{"compound": "near-interface Si dangling bond backbonded to 2 Si + 1 O, SiO₂ on Si(001), model 3", "system": "0.7 Å into the Si from interface 2, total charge +1, reaction: Si-H + H in a bond of the channel → bare Si + H2", "method": "HSE06 + transition-state theory with a kT/h prefactor", "remark": "one path at one site in one model; the H2 is bound to the site; this method missed its lab check", "log10 of the zero-point-energy-corrected forward reaction frequency in Hz (s⁻¹) at 125 °C": 0.7, "log10 of the zero-point-energy-corrected forward reaction frequency in Hz (s⁻¹) at 400 °C": 5.9, "log10(k_rev/s⁻¹) with zero-point energy correction at 125 °C": 5.3, "log10(k_rev/s⁻¹) with zero-point energy correction at 400 °C": 8.6}
{"compound": "O vacancy near the SiO₂/strained-Si₀.₇₅Ge₀.₂₅(001) interface, strain set by Si", "system": "0.9 Å into the Si0.75Ge0.25 from interface 1, total charge 0, reaction: Si-Si + H2O → Si-OH + H-Si", "method": "r2SCAN + transition-state theory with a kT/h prefactor", "remark": "one path at one site in one model; the bonds that change differ from those named; the reactants have a lower arrangement; not checked against measurements", "log10 of the zero-point-energy-corrected forward reaction frequency in Hz (s⁻¹) at 125 °C": 9.2, "log10 of the zero-point-energy-corrected forward reaction frequency in Hz (s⁻¹) at 400 °C": 11.0}
{"compound": "oxygen vacancy near the a-La₂O₃/a-SiO₂ interface", "system": "0.8 Å into the amorphous La2O3 from interface 2, total charge +1, reaction: H in the O vacancy → the vacancy + H on a nearby anion", "method": "r2SCAN + transition-state theory with a kT/h prefactor", "remark": "one path at one site in one model; not checked against measurements", "log10 of the zero-point-energy-corrected forward reaction frequency in Hz (s⁻¹) at 125 °C": -4.4, "log10 of the zero-point-energy-corrected forward reaction frequency in Hz (s⁻¹) at 400 °C": 2.9, "log10(k_rev/s⁻¹) with zero-point energy correction at 125 °C": 9.8, "log10(k_rev/s⁻¹) with zero-point energy correction at 400 °C": 11.3}
{"compound": "Ge dangling bond with three Ge back-bonds in the near-interface region of Ge(001) covered by GeO₂", "system": "0.9 Å into the Ge from interface 1, total charge 0, reaction: Ge• + HCl → Ge-Cl + H", "method": "RPBE + transition-state theory with a kT/h prefactor", "remark": "one path at one site in one model; an end point may not be fully relaxed; may include a change elsewhere in the stack; not checked against measurements", "log10 of the zero-point-energy-corrected forward reaction frequency in Hz (s⁻¹) at 125 °C": -6.2, "log10 of the zero-point-energy-corrected forward reaction frequency in Hz (s⁻¹) at 400 °C": 1.8, "log10(k_rev/s⁻¹) with zero-point energy correction at 125 °C": 9.8, "log10(k_rev/s⁻¹) with zero-point energy correction at 400 °C": 11.3}